First-principles data

With HSE06 with spin-orbit coupling where it matters, over all directions, we obtain for TlSbSe2 (space group No. 15) (carriers: both) a conduction-band effective mass of 0.32 m_e.

Calculations on GaAsSe4 (space group I-4) (temperature: 900, bands: hse06, carriers: electrons, doping: 19) with strained cells' levels (r²SCAN, without spin-orbit coupling) yield an electron deformation potential of 1.3 eV.

Calculations on BeSiO3 (space group C222) with r2SCAN yield a modulus of elasticity in shear of 92 GPa and a modulus of elasticity of 226 GPa.

With r²SCAN+rVV10, we obtain for ScBr3 (space group No. 193) a cell volume per atom of 31 A^3/atom.